Computed values

Crystal; Space group; Theory; Result
Ba5Ru2O9(O2); C2/c; r2SCAN meta-GGA; V/N 15.5 Å3/atom
VW4O12; Fmmm; r2SCAN+U; incompressibility 171 GPa
A15 Nb3Si; Pm-3n; r2SCAN meta-GGA; "interband ε2 at 3 eV 21; interband ε2 at 5 eV 12"
Ba(BF4)3; P63/m; r2SCAN meta-GGA; "ρλ along the worst axis 385 ×10⁻¹⁶ Ω m²; current spin polarization -100 %"
Hf2AlBi3; P-4m2; r2SCAN meta-GGA; "absolute value of eQV_zz/h at the aluminum nucleus 13.4 MHz; highest Al NQR frequency 4.03 MHz"
VMnRh2; P4/mmm; r2SCAN meta-GGA; "CIE L* 83; color coordinate a* -1; CIELAB yellow-blue coordinate b* -3; CIELAB chroma C* 3"
PdPt5P; P4/mmm; r2SCAN meta-GGA; "reflectivity at 450 nm 53 %; reflectivity at 550 nm 59 %; reflectivity at 633 nm 61 %; reflectivity at 650 nm 62 %"
Ca3Zn3Al2; Pnma; r2SCAN meta-GGA; ρλ along the worst axis 29.4 ×10⁻¹⁶ Ω m²
Li3Y2PuSe6; C2/m; r2SCAN meta-GGA; magnetic moment 0.00 Bohr magnetons per atom
K2CuSnCl5; Cmc21; r2SCAN+rVV10; ΔEf -1.57 eV atom⁻¹
TlCl2; I41/a; r2SCAN + spin-orbit coupling; "spin-splitting energy ΔE (VB) 0.00 meV; k-linear spin-splitting coefficient of the valence band 0.00 eV Å; conduction-band spin splitting Δc 0.00 meV; spin-splitting strength α in the conduction band 0.00 eV Å"
Y3(BO3)S3; P-1; r2SCAN meta-GGA; incompressibility 102 GPa
calcium metavanadate (CaV2O6); C2/c; r2SCAN meta-GGA; "electric field gradient Vzz at Ca -0.94 ×10²¹ V/m²; asymmetry parameter of the electric field gradient at Ca 0.30; absolute value of eQV_zz/h at the calcium nucleus 0.927 MHz; highest Ca NQR frequency 0.197 MHz; electric field gradient Vzz at V -3.21 ×10²¹ V/m²; asymmetry parameter of the electric field gradient at V 0.53"
high-pressure orthorhombic iron tetraphosphide; -; r2SCAN meta-GGA; "m*h,a 0.73 mₑ; hole effective mass along the c axis 1.1 mₑ; hole eff. mass (b direction) 1.2 mₑ"
PbCeOS2; P4/nmm; r2SCAN meta-GGA; magnetic moment 0.00 Bohr magnetons per atom
Heusler Co2NbAl; -; r2SCAN meta-GGA; "Co 3d PDOS at EF (states/eV/Co atom) 0.16; Nb 4d PDOS at EF (states/eV/Nb atom) 0.33; Al 3p PDOS at EF (states/eV/Al atom) 0.11"
Sr3WN4; Pbca; r2SCAN meta-GGA; "5d orbital population per W atom (occupied states) 3.6; mean energy of the filled tungsten 5d states measured from the valence band edge -2.98 eV; 2p orbital population per N atom (occupied states) 4.4; mean energy of the filled nitrogen 2p states measured from the valence band edge -1.58 eV"
Sr2LaAu; P4mm; r2SCAN meta-GGA; mass density 5.41 g cm⁻³
CeMgSn; Pnma; r2SCAN meta-GGA; calculated energy gap 0.00 eV
MgNbRhZn; F-43m; r2SCAN meta-GGA; "first-neighbor distance r(Mg–Rh) 2.73 angstrom; first-neighbor distance r(Mg–Zn) 2.73 angstrom; first-neighbor distance r(Nb–Rh) 2.73 angstrom"
Ba3YAl8; R3m; r2SCAN meta-GGA; "Ba 5d PDOS at EF (states/eV/Ba atom) 0.42; Y 4d PDOS at EF (states/eV/Y atom) 0.65; Al 3p PDOS at EF (states/eV/Al atom) 0.28"
AgTa3O8; Ibam; r2SCAN meta-GGA; ΔEf -2.73 eV atom⁻¹
Y4Pt3Zn; Pmm2; r2SCAN meta-GGA; incompressibility 96 GPa
Hg3TaSe2F6; C2/m; r2SCAN+rVV10; V/N 20.1 Å3/atom